Calculated properties

wurtzite CdSe, substitutional Rh impurity at the Cd site (Rh_Cd)
functional: r2SCAN+rVV10 with HSE06 band edges
remark: spin-orbit coupling matters here, and is left out; less sure for a partly filled d or f shell; a charge may not be stable
charge-state transition level (2+/+) referenced to the VBM: 0.06 eV
charge-state transition level (2+/+) under the CBM: 1.52 eV

4H-SiC [P63mc], F on C's site next to a vacancy of C, on the quasi-cubic site of C and the quasi-cubic site of C, net spin 1 μB at charge +2 and 0 μB at charge +1, in a metastable form at charge +1
functional: HISS
remark: this method missed its lab check
charge-state transition level (2+/+) referenced to the VBM: 1.67 eV
charge-state transition level (2+/+) under the CBM: 2.01 eV

rutile TiO2 [P42/mnm, tetragonal], substitutional Hg impurity at the Ti site (Hg_Ti), net spin 0 μB at charge 0 and 1 μB at charge -1, in a metastable form at charge 0
functional: HSE06
remark: one charge is never the lowest (negative U); depends on the cell's size
charge-state transition level (0/-) referenced to the VBM: 0.79 eV
charge-state transition level (0/-) under the CBM: 2.63 eV

rhombohedral LaAlO3 [R-3c], interstitial Pd
functional: G0W0@r2SCAN + r2SCAN relaxation energies
remark: a lower state may be missing; less sure for a partly filled d or f shell; r2SCAN misplaces the host's 4f levels; the host's gap may be too narrow; not converged with the cell's size; not checked against measurements
charge-state transition level (2+/+) referenced to the VBM: 2.77 eV
charge-state transition level (+/0) referenced to the VBM: 3.70 eV

orthorhombic Ta3N5 [Cmcm, orthorhombic], substitutional Re impurity at the Ta site (Re_Ta), on the 8f site with 6 N neighbours at a mean 2.09 Å
functional: DD-RSH-CAM
remark: spin-orbit coupling matters here, and is left out; less sure for a partly filled d or f shell
charge-state transition level (2+/+) referenced to the VBM: 1.34 eV
charge-state transition level (2+/+) under the CBM: 0.97 eV
charge-state transition level (+/0) referenced to the VBM: 1.67 eV
charge-state transition level (+/0) under the CBM: 0.64 eV
charge-state transition level (0/-) referenced to the VBM: 1.97 eV
charge-state transition level (0/-) under the CBM: 0.34 eV

rhombohedral BaTiO3, Ag interstitial (Ag_i)
functional: G0W0@r2SCAN + r2SCAN relaxation energies
remark: a lower state may be missing; less sure for a partly filled d or f shell; the host's gap is unsure; not converged with the cell's size; not checked against measurements
charge-state transition level (3+/2+) referenced to the VBM: 1.26 eV
charge-state transition level (2+/+) referenced to the VBM: 1.84 eV

ferroelectric orthorhombic HfO2, substitutional N impurity at the O site (N_O), on the O site with 3 Hf neighbours at a mean 2.10 Å, net spin 0 μB at charge +3 and 1 μB at charge +2
functional: HSE06
remark: it has rearranged away from the named sites
charge-state transition level (3+/2+) referenced to the VBM: 1.61 eV
charge-state transition level (3+/2+) under the CBM: 4.48 eV

2H-MoTe2 [P63/mmc], Be on Mo's site
functional: DD-RSH-CAM
remark: a charge may not be stable
charge-state transition level (-/2-) referenced to the VBM: 0.86 eV
charge-state transition level (-/2-) under the CBM: 0.28 eV

alpha-quartz SiO2, C–vacancy complex (C_O–Vac_O), net spin 1 μB at charge +1 and 2 μB at charge 0
functional: DD-r2SCAN
remark: the spin is unsure
charge-state transition level (+/0) referenced to the VBM: 5.36 eV
charge-state transition level (+/0) under the CBM: 5.22 eV

Mn substitution at Mo paired with a neighbouring H adatom, free-standing 2D 2H-MoSe2
functional: HSE06
remark: the defect holds the carrier little better than the perfect sheet does; such values missed their lab check
charge-state transition level (-/2-) referenced to the VBM: 2.32 eV
charge-state transition level (-/2-) under the CBM: -0.35 eV
CTL (-1/-2) w.r.t. vacuum: -3.40 eV

GaN, B–Sc complex (B_Ga–Sc_Ga), in its lowest form at each charge
functional: DD-r2SCAN
remark: not checked against measurements
charge-state transition level (+/0) referenced to the VBM: 0.71 eV
pressure derivative of the (+1/0) level position above the valence-band maximum: -44 meV/GPa
pressure coefficient of the depth of the (+1/0) charge transition level below the conduction band edge: 82 meV/GPa

MgZn3Se4 [P-43m], interstitial Ru, an ordered alloy
functional: r2SCAN with HSE06 band edges
remark: a lower state may be missing; less sure for a partly filled d or f shell; the host's gap may be too narrow
charge-state transition level (2+/+) referenced to the VBM: 1.08 eV
charge-state transition level (2+/+) under the CBM: 1.56 eV
charge-state transition level (+/0) referenced to the VBM: 1.68 eV
charge-state transition level (+/0) under the CBM: 0.96 eV

monoclinic ZrO2, C interstitial (C_i), net spin 1 μB at charge -3 and 0 μB at charge -4, in a metastable form at charge -3
functional: HISS
remark: one charge is never the lowest (negative U); the same atoms are lower as another defect; this method missed its lab check
charge-state transition level (3-/4-) referenced to the VBM: 4.17 eV
charge-state transition level (3-/4-) under the CBM: 1.97 eV

α-quartz GeO2 [P3121, trigonal], Al–vacancy complex (Al_Ge–Vac_O), in its lowest form at each charge
functional: r²SCAN
remark: not checked against measurements
charge-state transition level (+/0) referenced to the VBM: 2.51 eV
pressure derivative of the (+1/0) level position above the valence-band maximum: 65 meV/GPa
pressure coefficient of the depth of the (+1/0) charge transition level below the conduction band edge: -23 meV/GPa

cubic ordered Ga0.875Al0.125As [F-43m, cubic], P interstitial (P_i), an ordered alloy
functional: HSE06
remark: a lower state may be missing; spin-orbit coupling matters here, and is left out; a charge may not be stable; this method missed its lab check
charge-state transition level (+/0) referenced to the VBM: 0.81 eV
charge-state transition level (+/0) under the CBM: 0.68 eV
charge-state transition level (0/-) referenced to the VBM: 0.87 eV
charge-state transition level (0/-) under the CBM: 0.62 eV

tetragonal ordered In0.5Al0.5P [P-4m2, tetragonal], substitutional C impurity at the P site (C_P)
functional: r2SCAN with HSE06 band edges + a hydrogenic model with r2SCAN's band mass
remark: this method missed its lab check
charge-state transition level (0/-) referenced to the VBM: 0.06 eV
charge-state transition level (0/-) under the CBM: 2.21 eV

rhombohedral ZnInGaO4 [R3m, rhombohedral], Pt interstitial (Pt_i)
functional: HSE06
remark: a lower state may be missing; spin-orbit coupling matters here, and is left out; less sure for a partly filled d or f shell; the host's gap may be too narrow; this method missed its lab check
charge-state transition level (2+/0) referenced to the VBM: 2.41 eV
charge-state transition level (2+/0) under the CBM: 0.64 eV

alpha-Al2O3, C–Ga complex (C_Al–Ga_Al), in its lowest form at each charge
functional: DD-r2SCAN
remark: not checked against measurements
charge-state transition level (2+/+) referenced to the VBM: 1.68 eV
pressure derivative of the (+2/+1) level position above the valence-band maximum: -9 meV/GPa
pressure coefficient of the depth of the (+2/+1) charge transition level below the conduction band edge: 60 meV/GPa

beta-Ga2O3 [C2/m], Sr on Ga's site, on the Ga site with 6 O neighbours at a mean 2.00 Å, net spin 2 μB at charge +1 and 1 μB at charge 0, in a metastable form at charge 0
functional: HISS
remark: the same atoms are lower as another defect; this method missed its lab check
charge-state transition level (+/0) referenced to the VBM: 1.16 eV
charge-state transition level (+/0) under the CBM: 4.23 eV

luzonite Ga3AlAs4 [P-43m], Pb on Ga's site, an ordered alloy
functional: G0W0@r2SCAN + r2SCAN relaxation energies
remark: spin-orbit coupling matters here, and is left out; not converged with the cell's size; not checked against measurements
charge-state transition level (+/0) referenced to the VBM: 1.39 eV

rhombohedral Bi2Se3 [R-3m, rhombohedral], substitutional Br impurity at the Se site (Br_Se), on the 6c site with 3 Bi neighbours at a mean 2.85 Å
functional: HSE06 + a hydrogenic model with r2SCAN's band mass
remark: spin-orbit coupling matters here, and is left out; this method missed its lab check
charge-state transition level (+/0) referenced to the VBM: 0.84 eV
charge-state transition level (+/0) under the CBM: 0.00 eV